Simulation summary

r2SCAN run on Ba3HfTi2O9 (Pmm2, #25) (remark: doubtful) finished: hole mass (harmonic mean over directions) = 1.334 m_e
HSE06 run on cubic InAs (F-43m, #216) finished: calculated smallest direct gap = 0.437 eV; vs experiment: band gap = 0.36 eV (cubic, 300 K)